{"compound": "LiHgBS3", "space_group": "Cc", "method": "r2SCAN+rVV10", "net moment [μB per atom]": 0.00}
{"compound": "RaNbO3", "space_group": "R-3m", "method": "r²SCAN", "net moment [μB per atom]": 0.07}
{"compound": "KHgCl", "space_group": "Cmcm", "method": "r²SCAN", "net moment [μB per atom]": 0.00}
{"compound": "Ag2Nb4O11", "space_group": "R3c", "method": "r²SCAN", "net moment [μB per atom]": 0.00}
{"compound": "RbWO2F2", "space_group": "P4/mmm", "method": "r2SCAN+rVV10", "remark": "the magnetic order is undecided", "net moment [μB per atom]": 0.14}
{"compound": "LiNdTi2O6", "space_group": "R3", "method": "r²SCAN", "remark": "4f moments left out", "net moment [μB per atom]": 0.00}
{"compound": "BaCuH3", "space_group": "Pm-3m", "method": "r2SCAN+rVV10", "net moment [μB per atom]": 0.00}
{"compound": "ThRhH3", "space_group": "Pm-3m", "method": "r²SCAN", "net moment [μB per atom]": 0.00}
{"compound": "SrHfAs2", "space_group": "R-3m", "method": "HSE", "net moment [μB per atom]": 0.00}
{"compound": "Rb2ThCl6", "space_group": "P-3m1", "method": "r2SCAN+rVV10", "net moment [μB per atom]": 0.00}
{"compound": "Hg9Se", "space_group": "R-3m", "method": "r2SCAN+rVV10", "net moment [μB per atom]": 0.00}
{"compound": "Ac2O2(C4O4)", "space_group": "C2/m", "method": "r2SCAN+rVV10", "net moment [μB per atom]": 0.00}